crystal  space group  case  method  remark  result
gaseous GeCl(NH2)  -  name: amidochlorogermanium  CCSD(T)//ωB97X-D3(BJ)  not checked against measurements  ionization energy without geometry relaxation 10.02 eV; adiabatic ionisation potential (AIP) 9.55 eV; vertical EA 0.08 eV; electron affinity E(optimized neutral) − E(optimized anion) 0.51 eV; anion vertical electron detachment energy (VEDE) 1.34 eV
β-Si<sub>3</sub>N<sub>4</sub>(0001) with surface densities of 6.0 nm⁻² for NH<sub>2</sub> and 6.0 nm⁻² for NH  -  band of the symmetric N-H stretch of hydrogen-bonded NH2 bonded to Si (one mode per cell) at the reacting site after the step N-H* + HfCp(NMe2)3 → N-Hf(C5H5)(NMe2)2* + HNMe2, A<sub>cell</sub> = 1.5 nm²  rev-vdW-DF2  not checked against measurements; the product may have lower forms  per-cell infrared absorption intensity for light polarized normal to the surface 34 km/mol
magnesium aluminate spinel  Fd-3m  Cr replacing Mg  DD-RSH-CAM  -  d<sub>min</sub>(Cr–O), q = +1 1.88 angstrom; displacement of Cr from the lattice site in charge state +1 0.03 angstrom; d<sub>min</sub>(Cr–O), q = 0 1.99 angstrom; displacement of Cr from the lattice site in charge state 0 0.01 angstrom; d<sub>min</sub>(Cr–O), q = -1 2.09 angstrom; displacement of Cr from the lattice site in charge state -1 0.01 angstrom
one Mo atom adsorbed on two epitaxial Mo monolayers constrained to the in-plane lattice of their Ta(110) substrate  -  -  transition-state theory on r2SCAN+rVV10  not checked against measurements; the added element's arrangement is assumed  adatom hop rate per path along the easy diffusion direction at 25 °C 130 s⁻¹; adatom hop rate per path along the easy diffusion direction at 100 °C 14000 s⁻¹; adatom hop rate per path along the easy diffusion direction at 250 °C 2.8e+06 s⁻¹; adatom hop rate per path along the easy diffusion direction at 400 °C 5.2e+07 s⁻¹
SrTiO<sub>3</sub>–LaAlO<sub>3</sub> perovskite superlattice with (110) orientation  -  repeated bilayers of 2 and 2 cation planes, free of stress, P2/m symmetry, pseudocubic axes chosen so that a ≤ b  PBEsol  the same calculation in r2SCAN+rVV10 missed its lab check; omits the quantum motion that keeps real SrTiO3 non-polar  frequency of the a-polarised soft phonon 139 cm^-1; ω<sub>soft</sub> (E ∥ b) 139 cm^-1; ω<sub>soft</sub> (E ∥ c) 149 cm^-1; soft-mode fraction of the ionic dielectric constant along a 0.10; relative weight of the soft mode in the phonon part of the permittivity (E ∥ b) 0.11; soft-mode dielectric strength normalised to the sum over all polar phonons (E ∥ c) 0.73
In-Ga-O in the amorphous phase (In:Ga at. ratio 2:1)  -  Ga atom (neighbours O at 1.83, 1.84 and 1.86 Å; nearest metal Ga at 3.20 Å; 1.77 Å from the defect) with the most spin in its sphere at an O vacancy (charge +1; the missing O was bonded to 1 In and 2 Ga; nearest metals Ga at 1.8 Å, Ga at 2.1 Å, In at 2.3 Å, In at 3.1 Å and In at 3.5 Å)  HSE06 on r2SCAN geometries  a learned potential made the glass; it may ionize in a larger cell; this form is never the stable one in HSE06  s-orbital spin population in the atom's PAW sphere 0.079 electrons; on-site p spin magnetisation within the PAW radius 0.087 electrons; d spin density integrated over the atom's PAW sphere 0.011 electrons
12.3 H/nm² at the interface of two hcp Ru(0001) crystals  -  listed in order from bottom to top, close-packed rows aligned in plane  RPBE  the same calculation in r2SCAN missed its lab check; an idealized interface  work of separation along the weakest cleavage plane 3.09 J/m2
amorphous SiO<sub>2</sub> with a surface OH concentration of 4.1 × 10¹⁴ cm⁻²  -  etch step (*O)3Si(OH) + HF(g) + HF(g) → (*O)2SiF(OH) + *OH + HF(g) (HF breaking the Si-O back bond, with a second HF as the proton's relay), site with one Si atom initially bonded to four O atoms (1.59, 1.61, 1.64, 1.65 Å), 1.45 nm² surface cell  r2SCAN+rVV10  not checked against measurements; a better way to the gas may need less; one patch of a glass that a learned potential made; one site of one small amorphous model; the surface is metastable, as it has a lower form  energy of the desorbed gaseous product relative to its adsorbed state 0.35 eV
gas-phase dissociation HfPh(OMe)3 → HfPh(OMe)2 + OCH3  -  -  B2GP-PLYP-D3(BJ)//ωB97X-D3(BJ)  not checked against measurements  bond cleavage energy at 0 K 5.44 eV
the reaction AlH(N(CH3)3)* → Al(N(CH3)3)* + H* on Al-terminated RuAl(100)  -  -  r2SCAN+rVV10//rev-vdW-DF2  this method puts whole depositions too far uphill  reaction energy at infinite separation of the adsorbed species 0.78 eV
clean TiN(100) vs. a-SiO<sub>2</sub> with 4.1 OH/nm²  -  initial uptake of bis(cyclopentadienyl)ruthenium after the inhibitor aniline (100 Pa; a layer with a one-molecule gap in each cell wherever it stays), precursor pressure of 10 Pa  transition-state theory on optB88-vdW//r2SCAN+rVV10 (no better than guessing on published processes)  r2SCAN+rVV10 missed its lab check on sticking probabilities; first steps on ideal surfaces, not a film's selectivity; one patch of a glass that a learned potential made; the slab has a lower form; this approach missed its lab check on selectivity; uptake on TiN(100) is rough  log10(rate on TiN(100) / rate on SiO<sub>2</sub>) at 150 °C 14.4; log10(rate on TiN(100) / rate on SiO<sub>2</sub>) at 350 °C 8.2
gaseous SiCl2(py)⁺  -  doublet, cation of: dichloro(pyridine)silicon  ωB97X-D3(BJ)  -  zero-point vibrational energy 2.633 eV
layered hexagonal (held flat) Al0.75Sc0.25N with Be on 18.8% of the cation sites and compensating vacancies on 6.25% of the N sites  -  stress-free, one quasi-random Al27Sc12Be9N45 cell  r2SCAN+rVV10  not checked against measurements  total energy relative to the wurtzite structure 78.1 meV per formula unit
clean α-Al<sub>2</sub>O<sub>3</sub>(0001) surface  -  ordered monolayer of the phosphonic acid C8H19O3P (R-PO(OH)2 → RPO3H* + H*, R = octyl, H* on a surface anion), 3.41 molecules/nm², 2 per cell  BEEF-vdW on rev-vdW-DF2 geometries  not checked against measurements; protons moved, so the layer isn't quite the equation's product; includes a rearrangement of the surface  ΔE<sub>rxn</sub> per molecule (vs uncoated surface + gas, negative if favourable) -3.85 eV
interstitial H near the a-HfO<sub>2</sub>/a-InGa<sub>3</sub>Zn<sub>2</sub>O<sub>8</sub> interface  -  depth of 3.4 Å in amorphous HfO<sub>2</sub> from interface 2, 1 O neighbor(s) in charge state +1, 2 Hf neighbor(s) in charge state -1  HSE06  one site in one model  net spin moment, q = -1 0.00 μ_B; nearest-neighbor distance of the H atom, to Hf, charge state -1 1.95 angstrom; IAO charge on the hydrogen atom (q = -1) -0.26 e
decomposition of surface-bound CCHCHCO to surface-bound CCHCHC and O on Rh(111) already carrying 6.0 O adatoms per nm²  -  lateral cell area: 1.01 nm²  RPBE//rev-vdW-DF2  not checked against measurements; the layer rearranges into a higher form than its reference, and a lower one may exist  reaction energy at infinite separation of the adsorbed species 1.04 eV
hydrogen-covered silicon (001) 2×1 surface  -  reaction H* + H* → H2(g) (recombinative desorption) at the two atoms of one dimer (Si-H and Ge-H), lateral cell area of 2.36 nm²  transition-state theory on HSE06-D3(BJ)//r2SCAN+rVV10  r2SCAN+rVV10 missed its lab check on barriers; a higher saddle may lie on the way; other bonds change too; the surface rearranged as it relaxed  common logarithm of the reaction rate constant over the barrier (s⁻¹) at T = 400 °C -3.1; common logarithm of the reaction rate constant over the barrier (s⁻¹) at T = 600 °C 0.7; common logarithm of the reaction rate constant over the barrier (s⁻¹) at T = 800 °C 3.1; common logarithm of the reaction rate constant over the barrier (s⁻¹) at T = 1000 °C 4.8
copper  Fm-3m  freestanding 4.05 nm (110) film, 32-atomic-layer film with current flowing along [001] at 300 K  RPBE on rescaled r2SCAN geometries  not checked against measurements  G<sub>ball</sub>/W (ΔE<sub>F</sub> = -0.2 eV) 47.5 G₀/nm; G<sub>ball</sub>/W (ΔE<sub>F</sub> = -0.1 eV) 48.0 G₀/nm; G<sub>ball</sub>/W (ΔE<sub>F</sub> = +0.1 eV) 48.8 G₀/nm; G<sub>ball</sub>/W (ΔE<sub>F</sub> = +0.2 eV) 48.8 G₀/nm
reduced-density amorphous InGaZnO<sub>4</sub> (ρ = 5.24 g cm⁻³)  -  Ga atom (bonded to 4 O; 3.73 Å from the defect) at an O vacancy (charge 0; the missing O was bonded to 2 Ga and 2 Zn; nearest metals Ga at 1.5 Å, Ga at 1.6 Å, Zn at 2.5 Å, Zn at 3.3 Å and Zn at 3.6 Å)  LAK on r2SCAN geometries  such values missed their lab check; a learned potential made the glass  quadrupole interaction constant C_Q of the ⁷¹Ga nucleus -11.4 MHz
In-Ga-O in the amorphous phase (In:Ga at. ratio 1:5)  -  O atom (bonded to 3 Ga; 2.99 Å from the defect) at an O vacancy holding one H (charge -1; as H on metal; the missing O was bonded to 1 In and 2 Ga; nearest metals Ga at 1.9 Å, In at 2.0 Å, Ga at 2.4 Å, Ga at 3.4 Å and Ga at 3.6 Å)  LAK on r2SCAN geometries  such values missed their lab check; a learned potential made the glass; metals trap two of the electrons, and in HSE06 such forms are almost never as stable as charge +1  C_Q(¹⁷O) 4.54 MHz
gaseous CH2=C=CH2  -  name: allene  ωB97X-D3(BJ)  -  zero-point vibrational energy 1.515 eV; lowest harmonic vibrational frequency 378 cm^-1; highest harmonic vibrational frequency 3246 cm^-1
wurtzite zinc oxide  -  Cu replacing Zn, charge +1, spin 1, about C1 symmetry, nucleus: Zn with 4 O at 1.95 to 2.05 Å, 3.22 Å from the atom with the most spin  PBEsol on HSE06 geometries  the isotropic part lacks core polarization  isotropic hyperfine coupling constant of ⁶⁷Zn -2.95 MHz; Zn-67 anisotropic HFCC A<sub>dip</sub> (A∥ = A<sub>iso</sub> + 2A_dip) 0.64 MHz
amorphous indium gallium zinc oxide with an atomic ratio of In:Ga:Zn = 1:3:2  -  Ga atom (bonded to 4 O; 3.20 Å from the defect) at an O vacancy holding one H (charge +1; as H on metal; the missing O was bonded to 2 Ga and 1 Zn; nearest metals Ga at 2.0 Å, Ga at 2.0 Å, Zn at 2.9 Å, Ga at 3.2 Å and Ga at 3.3 Å)  LAK on r2SCAN geometries  such values missed their lab check; a learned potential made the glass  quadrupole interaction constant C_Q of the ⁷¹Ga nucleus 20.6 MHz
freestanding rutile-type GeO<sub>2</sub> (P42/mnm) nanosheet with (110) faces and a thickness of 4 cation layers  -  2×1 lateral supercell (A = 36 Å²), top and bottom surfaces each carrying 4 H<sub>2</sub>O  r2SCAN on r2SCAN+rVV10 geometries  the same calculation in r2SCAN+rVV10 missed its lab check  specific surface energy (mean of both faces, relative to the crystal and free H2O at 0 K) -0.71 J/m2; ΔE per adsorbed H<sub>2</sub>O with respect to the clean film (negative when adsorption is favored) -1.046 eV
5-layer stack of BN in Ab Bc Ab Bc Ca stacking  -  atomic planes listed from the bottom, A/B/C for anions and a/b/c for cations  optB86b-vdW  not checked against measurements  lattice constant (fixed at the monolayer value) 2.510 angstrom; E<sub>b</sub> per interface 25.54 meV/Å²; ΔV (top vacuum − bottom vacuum) 285.0 mV; out-of-plane polarization P_2D (positive upward) 2.523 pC/m
In-Zn-O in the amorphous phase (In:Zn at. ratio 1:3)  -  O atom (bonded to 2 In and 2 Zn; to 3 In and 2 Zn without the defect; 2.78 Å from the defect) at an O vacancy (charge +2; the missing O was bonded to 1 In and 3 Zn; nearest metals Zn at 2.0 Å, Zn at 2.3 Å, In at 2.6 Å, Zn at 2.7 Å and Zn at 3.3 Å)  HSE06 on r2SCAN geometries  such values missed their lab check; a learned potential made the glass  C_Q(¹⁷O) 2.63 MHz
gas-phase dissociative ionization e⁻ + AlCpH → AlCp + H⁺ + 2 e⁻  -  -  PBE0-D3(BJ)//ωB97X-D3(BJ)  not checked against measurements  E<sub>th</sub> (thermochemical, 0 K) 14.84 eV
fragmentation of gaseous CuCl(OH) into CuCl and OH⁻ upon electron capture  -  -  ωB97M-V//ωB97X-D3(BJ)  not checked against measurements; the double hybrid and the other functionals disagree  E<sub>th</sub> (thermochemical, 0 K) 0.75 eV
O-terminated TiN(111) (1 ML of O on the sites of the next N layer, with H on one third of the O atoms)  -  Mo atom (in C8H27MoN4; bonded to 4 N, and to O of the surface) of reacted Mo(NMe2)4 (turned into C8H27MoN4 (with H3 from the slab, on O)), surface coverage 1.08 nm⁻²  PBEsol ΔSCF on r2SCAN+rVV10 geometries  not checked against measurements; an idealized termination; other products may be lower; less sure for a transition metal in a compound  core-level Mo 3d5/2 binding-energy shift (relative to Mo bonded to 4 N in gaseous Mo(NMe2)4, after adding the adsorbate-free surface's work function) -1.96 eV
bare Si(100), with buckled dimers (p(2×2))  -  C atom (bonded to H, N and C, and to Si of the surface; one of 2 alike) of intact adsorbed pyrrole, coverage 0.85 per nm²  PBEsol ΔSCF on r2SCAN+rVV10 geometries  not checked against measurements  core-level C 1s binding-energy shift (relative to C bonded to H, N and C in gaseous pyrrole) -0.93 eV
wurtzite AlN alloyed with Sr and Ge at 12.5% and 12.5% of the cation sites, respectively  -  fully relaxed, single Al<sub>36</sub>Sr<sub>6</sub>Ge<sub>6</sub>N<sub>48</sub> SQS  r2SCAN+rVV10  -  cell volume divided by the number of cation sites 23.00 Å³; c/a ratio 1.604; mean wurtzite internal parameter u 0.3815
reaction NH<sub>3</sub>(a) → NH<sub>2</sub>(a) + H(a) on Al-terminated γ-TiAl(110)  -  -  rev-vdW-DF2  not checked against measurements  reaction energy at infinite separation of the adsorbed species -0.70 eV